Crystal & System & Functional & Remark & log10[uptake rate on W(110) / uptake rate on SiO2] at 150 °C & log10[uptake rate on W(110) / uptake rate on SiO2] at 250 °C \\
\hline
clean W(110) vs. amorphous SiO2 with 4.1 OH/nm² & initial uptake of (cyclopentadienyl)tris(dimethylamido)hafnium after the inhibitor (dimethylamino)trimethylsilane (100 Pa; a layer with a one-molecule gap in each cell wherever it stays), precursor partial pressure 10 Pa & transition-state theory on rev-vdW-DF2//r2SCAN+rVV10 (no better than guessing on published processes) & this method missed its lab check on sticking probabilities; first steps on ideal surfaces, not a film's selectivity; one patch of a glass that a learned potential made; the slab has a lower form; this approach missed its lab check on selectivity; uptake on SiO2 is rough; uptake on W(110) may be too high & 3.1 & 3.1 \\